According to RPBE//rev-vdW-DF2, cyclo[C(CH3)CH2CH2CH2CH2]* on Ir(100) (remark: the same calculation in rev-vdW-DF2 missed its lab check) has a reaction energy of formation from gaseous CH4 and gaseous H2 of 5.79 eV. At the r2SCAN+rVV10//rev-vdW-DF2 level, NH2NH* on Ru(10-15) at an EtCp precoverage of 1.8 nm⁻² (slab area 1.69 × 10⁻¹⁴ cm² per cell) (remark: the same calculation in rev-vdW-DF2 missed its lab check on clean surfaces) shows a reaction energy of formation from gaseous NH3 and gaseous H2 of 0.17 eV.